Simulation summary

## Zr-Ni-In compound Zr<sub>2</sub>Ni<sub>2</sub>In (space group P4/mbm, #127), (100) slab, outermost layer Zr, subsurface Ni
DFT (r2SCAN) results
outer atoms move out from slab middle (Zr): -0.20 Å